Simulation summary

- CuBiTiS₄ (Imma), at the lattice parameters of CuBiHfS₄: r2SCAN (remark: without LO-TO splitting) highest Γ-point phonon frequency 316 1/cm
- Ag₂IrCuAl₂ (F222): PET-OMAD-S (machine-learned potential) (remark: without LO-TO splitting) highest Γ-point phonon frequency 365 1/cm